Calculated properties

As measured, BAs (F-43m) has a density of 5.22 g/cm³. According to DFT (r2SCAN), cubic BAs in F-43m has a theoretical density of 5.19 g cm⁻³, an energy above the convex hull of competing phases of 22 meV/atom and a cohesive energy of 4.61 eV/atom.
According to DFT (PBEsol), InAuLa4 in #123 has a theoretical density of 8.26 g cm⁻³, an energy above the convex hull of competing phases of 39 meV/atom and a density of states at the Fermi level of 1.44 per eV per atom.